Simulation summary

PBE0-D3(BJ)/SMD//B3LYP-D4 with no outer waters predicts that the formation of [Ru(CH₃N₅)₂(OH)₂(H₂O)₂]⁺ from [Ru(CH₃N₅)(OH)(H₂O)₄]²⁺ and CH₂N₅⁻ with release of H₂O in aqueous solution (ligand, in any protonation state: 5-aminotetrazolate) (remark: the same calculation in ωB97M-V/SMD missed its lab check; the method's mean absolute error on like measurements is 8.8 log units) has a binding constant expressed as log10 K at 25 °C of 17.2.